When the reaction HfCl4* + SiCl3* → HfCl3* + SiCl4* on Si-terminated HfSi(210) (axes b < c < a) is calculated with optB88-vdW//rev-vdW-DF2 (remark: the same calculation in rev-vdW-DF2 missed its lab check; further bonds break past the saddle; the top lies below the separated reactants or products), the E<sub>TS</sub> − E<sub>IS</sub>, with the reactants adsorbed separately as the initial state is 1.67 eV.

We ran r2SCAN+rVV10 on a shorted capacitor of polar (Pca21) Hf0.5Zr0.5O2 (001) between ZrN(001) electrodes (8 cation planes thick, ordered alloy, rock-salt ZrN strained to fit the film, abrupt single-domain model, polarization counted from cubic fluorite, polarized from bottom to top, with one O moved from the film's outermost layer into the electrode at the bottom interface, one per 53 Å², neutral cell, planes counted from the interface that the polarization points away from) (remark: not checked against measurements; the defect may be spread over several sites) and found that its Fermi-level density of states of cation layer 1 is 0.061 per eV per cation, its Fermi-level density of states of cation layer 2 is 0.011 per eV per cation, its Fermi-level density of states of cation layer 3 is 0.0012 per eV per cation, its Fermi-level density of states of cation layer 4 is 0.00014 per eV per cation, its Fermi-level density of states of cation layer 5 is 0.00021 per eV per cation and its Fermi-level density of states of cation layer 6 is 0.0023 per eV per cation.

When an O atom (bonded to 2 In and 1 Ga at 1.84 to 2.17 Å) in amorphous ternary oxide containing indium and gallium in a mole ratio of 1 to 2 (quenched structure 7, no defects) is calculated with DFT-r2SCAN (remark: such values missed their lab check; a learned potential made the glass), the C_Q (e²qQ/h) of ¹⁷O is 4.11 MHz and the asymmetry parameter of the nuclear quadrupole interaction is 0.31.

We ran HSE06-D3(BJ)//r2SCAN+rVV10 on the ligand transfer F* + SnCl2 → Cl* + SnFCl, which hands Cl to a top Hf atom (originally bonded to 5 F and 3 O) on F-terminated m-HfO<sub>2</sub>(-111) (18.3 F nm⁻²) (lateral cell area of 1.31 nm²) (remark: not checked against measurements; the product has a lower form; the starting site has a lower form; the surface is metastable, as it has a lower form) and found that its ΔE<sub>r</sub> from isolated reactants to desorbed products is 2.25 eV.

We ran binary-encounter-Bethe (BEB) theory on Hartree-Fock orbitals with an ωB97M-V threshold on gaseous InMe2(iPr-amd) (name: (N,N'-diisopropylacetamidinato)dimethylindium) (remark: this method missed its lab check) and found that its maximum total electron ionization cross section σ<sub>max</sub> is 34.1 Å².

When Sb migration by the vacancy mechanism in Ti2AlN [P63/mmc] (on Al's site, paired with a vacancy of Al) is calculated with optB86b-vdW on r2SCAN geometries (remark: not checked against measurements; activation energies built on it missed their lab check), the barrier to migration parallel to the (001) plane is 0.77 eV and the E<sub>saddle</sub>,max (solute hops) − E<sub>min</sub> (solute–vacancy pair) is 0.52 eV.

When O_i near the SiO<sub>2</sub>/4H-SiC interface, polar (0001) and (000-1) faces (4.9 Å from interface 2 into the 4H-SiC, C-face (000-1) 4H-SiC in contact with SiO<sub>2</sub>, 1×C + 2×Si bonds for Q = +2, 3×Si bonds for Q = -2) is calculated with DFT-r2SCAN (remark: one site in one model; the same calculation in HSE06 missed its lab check), the effective U for charge state +1 is 0.26 eV, the effective U for charge state 0 is 3.11 eV and the effective U for charge state -1 is -1.15 eV.

We ran PBEsol on HSE06 geometries on Hf on Si's site next to P on Si's site in alpha-quartz SiO2 [P3221] (charge 0, spin 1/2, about C1 symmetry, nucleus: O with 1 P at 1.58 Å and 1 Hf at 1.98 Å, 1.58 Å from the atom with the most spin) (remark: this charge is never the stable one) and found that its a<sub>iso</sub>(¹⁷O) is -14.1 MHz, its electron–nuclear dipolar coupling constant T for ¹⁷O (A∥ = A<sub>iso</sub> + 2T) is -3.37 MHz, its electric quadrupole interaction constant eQV_zz/h of O-17 is -5.16 MHz and its atomic spin population (Voronoi partitioning) is 0.021 electrons.

When rutile-phase TiO<sub>2</sub> containing 2 Y in place of Ti and 1 vacant O site per 8 formula units (most stable structure found, monoclinic Cm, (110) film epitaxially constrained to RuO<sub>2</sub>) is calculated with DFT-PBEsol (remark: not checked against measurements; the rutile cell may be better seen as another phase, as it has trigonal-prismatic sites; the rutile cell is partly reconstructed; for one orientation of the dopants; the film keeps a shear from its dopants' order), the basal-parameter misfit strain imposed on the film plane (+ tensile, − compressive) is -5.93 % and the in-plane misfit strain from the c lattice constant (tensile positive) is -0.85 %.

We ran rev-vdW-DF2 on Rh in place of one Si atom 5.3 Å below the Si-terminated ZrSi2(021) surface (axes c < a < b, Rh relaxes off the site) and found that its Δz of Rh from the topmost clean-surface atoms (positive outward) is -3.37 angstrom, its Rh displacement from the ideal lattice site is 1.93 angstrom, its nearest-neighbor Rh–Si distance is 2.26 angstrom, its nearest-neighbor Rh–Zr distance is 2.89 angstrom, its net Bader charge of Rh is -1.67 e and its maximum host-atom displacement Δr<sub>max</sub> is 0.32 angstrom.

We ran DFT-r2SCAN on Be on Zr's site in HfZrO4 [P21] (an ordered alloy) and found that its number of unpaired electrons in the +3 charge state is 1, its number of unpaired electrons in the +2 charge state is 0.0, its number of unpaired electrons in the 0 charge state is 0.0, its number of unpaired electrons in the -1 charge state is 1 and its number of unpaired electrons in the -2 charge state is 0.0.

We ran r2SCAN+rVV10//rev-vdW-DF2 on HF adsorbed on (112)-oriented, Si-terminated tetragonal WSi<sub>2</sub> after prior adsorption of 14.5 F atoms/nm² (simulation cell of 1.24 nm² in the surface plane) (remark: the same calculation in rev-vdW-DF2 missed its lab check on clean surfaces; the surface itself rearranges; the layer rearranges into a lower form than its reference; the layer has a lower arrangement that the search missed; may include a further rebuilding of the surface) and found that its energy of adsorption (negative = exothermic) is -0.38 eV and its adsorption energy penalty vs. the clean surface (positive = weaker binding) is -0.07 eV.

We ran DFT-r2SCAN on a Zn monovacancy next to N replacing O in ZnO (zinc monoxide) (charge +1, C1 symmetry, local vibrational mode: the 2nd highest of 3, in a phonon gap) (remark: the defect's name may not fit its relaxed structure) and found that its fractional contribution of the defect's nitrogen atom to the kinetic energy of the mode is 0.80, its normalized kinetic energy distribution (KED) weight in the mode for a neighboring O atom 1.24 Å away from the defect's N is 0.05, its fraction of the mode's kinetic energy on a Zn atom 2.13 Å from the defect's N atom is 0.02 and its inclination to the c axis of the motion of the nitrogen atom in the defect is 70 deg.

We ran RPBE on TaC [Fm-3m] (in tension along [111], other stresses relaxed) (remark: past the first instability in r2SCAN) and found that its true tensile stress σ at ε = 27.5% is 78.5 GPa, its true tensile stress σ at ε = 30% is 79.4 GPa, its true tensile stress σ at ε = 32.5% is 79.5 GPa, its true tensile stress σ at ε = 35% is 79.2 GPa, its true tensile stress σ at ε = 37.5% is 78.9 GPa and its true tensile stress σ at ε = 40% is 77.3 GPa.

When GaSb (F-43m) with S on 6.25% of the Sb sites (1.1×10²¹ cm⁻³) (periodic array of neutral dopants, at the undoped r2SCAN+rVV10 lattice, no spin-orbit coupling) is calculated with LAK on r2SCAN geometries (remark: not checked against measurements), the ΔE of the lowest split CBM level (doped minus undoped) is -0.489 eV, the CB-edge spectral weight in the lowest split level is 79 %, the doping-induced shift of the second-lowest level of the split conduction band edge is 0.744 eV and the spectral weight of the first excited sublevel of the split conduction band minimum (CBM) is 13 %.

When the transfer of one hydrogen atom from CH<sub>3</sub>CH<sub>2</sub>OH* to the surface, leaving CH<sub>3</sub>CHOH*, on Rh(111) initially covered with 1.9 Cp rings/nm² (simulation cell of 1.57 nm² in the surface plane) is calculated with harmonic transition-state theory on r2SCAN+rVV10//rev-vdW-DF2 (remark: the same calculation in rev-vdW-DF2 missed its lab check on clean surfaces' barriers; the slab's lower magnetic state isn't used), the log10(k<sub>1</sub>/s⁻¹), forward step, T = 200 °C is 7.6, the log10(k<sub>1</sub>/s⁻¹), forward step, T = 300 °C is 8.6, the log10(k<sub>1</sub>/s⁻¹), forward step, T = 400 °C is 9.3 and the log10 of the reverse reaction rate per site in s⁻¹ at unit coverages and 300 °C is 6.2.

When an ordered monolayer of the phosphonic acid C12H27O3P (R-PO(OH)2 → RPO3H* + H*, R = dodecyl, H* on a surface anion) on bare AlN(10-10) surface (areal density 3.24 nm⁻², 1-molecule supercell) is calculated with rev-vdW-DF2 (remark: this kind of calculation missed its lab check; such tilts were far too large; protons moved, so the layer isn't quite the equation's product), the tilt angle of the tails relative to the surface normal is 53 deg.

When the reaction (Cp)* → cyclo[CCHCHCHCH]* + H* on Si-terminated MnP-type RhSi(011) (axes b < a < c) precovered with 12.6 Si per nm² (1.58 nm² cell) is calculated with harmonic transition-state theory on r2SCAN+rVV10//rev-vdW-DF2 (remark: the same calculation in rev-vdW-DF2 missed its lab check on clean surfaces' barriers; the surface itself rearranges; the barrier may be too high, as the path starts above the reactants' lowest state; the search may have missed a lower arrangement of the layer), the log10(k<sub>1</sub>/s⁻¹), forward step, T = 200 °C is 0.6, the log10(k<sub>1</sub>/s⁻¹), forward step, T = 300 °C is 2.9, the log10(k<sub>1</sub>/s⁻¹), forward step, T = 400 °C is 4.6 and the log10 of the reverse reaction rate per site in s⁻¹ at unit coverages and 300 °C is 0.4.

When the etch step (*Ge)2(*SiCl)SiCl + Cl(g) → (*Ge)(*SiCl)SiCl2 + *Ge• (Cl• breaking the Si-Ge back bond, from the Si side; Ge in place of two of the site's Si neighbours) on Si(100) 2×1 with both atoms of every dimer bearing one Cl (lateral cell area of 1.18 nm²) is calculated with HSE06-D3(BJ)//r2SCAN+rVV10 with a ωB97M-V cluster correction (remark: r2SCAN+rVV10 missed its lab check on barriers; semilocal DFT tends to lower or remove radicals' barriers; the saddle covers only part of the step; the saddle may be that of another motion), the activation energy from the adsorbed state is 0.06 eV and the max_(i<j) (E<sub>j</sub> − E<sub>i</sub>) along the reaction path is 0.06 eV.

We ran rev-vdW-DF2 on Cu(CF2C(O)CHC(CF3)O)(hfac) adsorbed on Al/Cu-terminated η2-CuAl(001) (axes b < c < a) (hfac: hexafluoroacetylacetonate) (remark: some starts fell apart, so it may be short-lived) and found that its maximum C-F bond length within the adsorbate is 1.39 angstrom and its Cu–C bond distance in the adsorbate is 2.08 angstrom.

We ran DFT-HSE06 on Sn replacing In next to N replacing O in bixbyite diindium trioxide [Ia-3] (lowest-energy configuration for each charge state) (remark: the pair may not be bound; not checked against measurements) and found that its shift of the defect formation energy on -1.5% hydrostatic volume change, q = +2, Fermi level pinned at the valence band maximum is 24 meV, its shift of the defect formation energy on +1.5% hydrostatic volume change, q = +2, Fermi level pinned at the valence band maximum is -25 meV, its formation energy shift for q = +2 at E<sub>F</sub> = E<sub>V</sub> under -2% in-plane biaxial strain on (001), energetically preferred orientation is -152 meV, its formation energy shift for q = +2 at E<sub>F</sub> = E<sub>V</sub> under +2% in-plane biaxial strain on (001), energetically preferred orientation is -151 meV, its strain-induced shift in formation energy for the lowest-energy defect orientation, uniaxial stress along [110], -1% strain, q = +2, E<sub>F</sub> = E<sub>VBM</sub> is -69 meV and its strain-induced shift in formation energy for the lowest-energy defect orientation, uniaxial stress along [110], +1% strain, q = +2, E<sub>F</sub> = E<sub>VBM</sub> is -56 meV.

We ran ωB97M-V//ωB97X-D3(BJ) on the insertion reaction SiH<sub>2</sub>Cl<sub>2</sub> + GeH<sub>2</sub> → GeH<sub>3</sub>SiHCl<sub>2</sub> in the gas phase (remark: this method missed its lab check on activation energies; a lower saddle may exist) and found that its enthalpic barrier at 298 K from infinitely separated reactants along the singlet reaction path is -11.6 kJ mol⁻¹.

When Ga replacing Zn in ZnSe (zinc monoselenide) (q = +1) is calculated with DFT-PBEsol, the Ga-Se bond length (4 nearest Se atoms) is 2.43 angstrom and the radial force constant k<sub>r</sub> between Ga and each of its 4 nearest Se neighbours is 5.3 eV/Å².

We ran r2SCAN with half a core hole on an O atom (neighbours In at 2.02 Å (which has 5 O), In at 2.05 Å (5 O), In at 2.19 Å (6 O); 2.14 Å from the defect) at an O vacancy (charge +2; the missing O was bonded to 4 In; nearest metals In at 2.3 Å, In at 2.3 Å, In at 2.5 Å, In at 2.7 Å and Ga at 3.8 Å) in amorphous ternary oxide containing indium and gallium in a mole ratio of 2 to 1 (1 eV broadening applied, energy calibrant: measured ZnO peak) (remark: not checked against measurements; a learned potential made the glass) and found that its X-ray absorption cross-section σ at O K-edge peak 1 of 3 is 1.22 Mb, its cross section at the 2nd of 3 maxima in the O K-edge NEXAFS is 0.73 Mb and its photoabsorption cross-section σ at the 3rd of 3 O K-edge peaks is 0.47 Mb.